formula & space group & system & functional & result \\
\hline
Na3In2Hf4N8F & P-3m1 & temperature: 300 & Boltzmann equation in the hybrid HSE06 & mean phonon thermal conductivity at room temperature from Boltzmann transport with the HSE06 hybrid functional 9.65 W/(m·K); lowest principal lattice thermal conductivity κ$_{lat}$ at room temperature with the HSE06 hybrid functional 2.02 W/(m·K); lattice thermal conductivity anisotropy κ$_{max}$/κ$_{min}$ at room temperature (HSE06) 6.7; average frequency-normalised phonon broadening at room temperature at the HSE06 level 2.0 %; HSE06 BTE fraction of phonon thermal conductivity arising from intermode tunneling at room temperature 3.94 % \\
TaCuSi & P4/nmm & - & Meep, on r²SCAN & photomask dense-line image contrast 95.0 %; mask ΔBF between two pitches 6.0 nm \\
V2CrMnSi & R3m & - & r²SCAN, quasi-harmonic to first order & r2SCAN-calculated average linear thermal expansivity at room temperature 9.2 ppm/°C; mean linear CTE (300–1000 K, r2SCAN) 9.9 ppm/°C; mode-averaged Grüneisen parameter at room temperature calculated with the r²SCAN functional 1.38; thermal pressure coefficient αK_T at room temperature calculated with r²SCAN 4.01 MPa/K \\
MnRh$_{2}$O$_{4}$(111) surface & P2/m & - & r²SCAN+U & surface energy 1.17 J/m^2 \\
Tl$_{2}$GeTe$_{4}$ & Pnma & - & r²SCAN+rVV10 & cell volume per atom 33.4 Å³ per atom \\
BaCa2Ge3O9 & P-1 & - & r2SCAN & cell volume per atom 14.3 Å³ per atom \\
ThSn$_{2}$O$_{6}$ & Pca2$_{1}$ & - & r2SCAN & formation energy from the elements -2.60 eV/atom \\
NaCaN$_{4}$ & I4$_{1}$/amd & - & r2SCAN & density 2.57 g/cc; energy relative to competing phases 44 meV atom⁻¹; cohesive energy per atom 4.07 eV/atom; density of states at the Fermi level 0.34 per eV per atom \\